DFT results

We ran harmonic transition-state theory on r²SCAN+rVV10//rev-vdW-DF2 on the reaction of adsorbed cyclo[C(CHCH3)CHCHCHCHCH] with adsorbed O to adsorbed cyclo[C(CHCH2)CHCHCHCHCH] and OH on Mo(111) (remark: the same calculation in rev-vdW-DF2 missed its lab check on barriers) and found that its log10 of the forward rate constant in s⁻¹ at 200 °C, per site at unit coverages is 6.3, its log10 of the forward rate constant in s⁻¹ at 300 °C, per site at unit coverages is 7.5, its log10 of the forward rate constant in s⁻¹ at 400 °C, per site at unit coverages is 8.3 and its log10 kb (s⁻¹ per site, unit coverages) at 300 °C is 7.7.
When the reaction CH2N* → CH2* + N* on Ru(0001) is calculated with harmonic transition-state theory on RPBE//rev-vdW-DF2, the decadic logarithm of the forward rate coefficient in s⁻¹ at 200 °C is -1.5, the decadic logarithm of the forward rate coefficient in s⁻¹ at 300 °C is 1.2, the decadic logarithm of the forward rate coefficient in s⁻¹ at 400 °C is 3.0 and the log10 kb (s⁻¹ per site, unit coverages) at 300 °C is -2.6.